Calculated properties

When the etch step (*O)2SiF2 + CF2(g) → (*O)SiF2-CF2-*O (CF2 inserting into the Si-O back bond) on F/SiO2(0001) (α-quartz, F coverage 9.7 nm⁻²) (1.44 nm² cell) is calculated with transition-state theory on HSE06-D3(BJ)//r2SCAN+rVV10 with a CCSD(T) cluster correction (remark: r2SCAN+rVV10 missed its lab check on barriers), the decadic logarithm of the barrier-crossing frequency per vacant site in s⁻¹ from the gas at 1 Torr and 25 °C is -17.3, the decadic logarithm of the barrier-crossing frequency per vacant site in s⁻¹ from the gas at 1 Torr and 250 °C is -9.7, the decadic logarithm of the barrier-crossing frequency per vacant site in s⁻¹ from the gas at 1 Torr and 600 °C is -5.4, the log10 of the rate constant in s⁻¹ for reaction from the adsorbed state at 25 °C is -9.2 and the log10 of the rate constant in s⁻¹ for reaction from the adsorbed state at 250 °C is -0.8. When an O atom (bonded to 2 In and 1 Ga; 3.02 Å from the defect) at interstitial H (charge +1; as a hydroxyl; nearest metals Ga at 2.6 Å, Zn at 2.7 Å, In at 2.7 Å, In at 3.0 Å and In at 3.0 Å) in amorphous phase of InGaZnO4 (270 K/ps quench) is calculated with HSE06 on r2SCAN geometries (remark: such values missed their lab check; a learned potential made the glass; includes a lasting rearrangement of the glass), the ¹⁷O quadrupolar coupling constant C_Q is 6.33 MHz.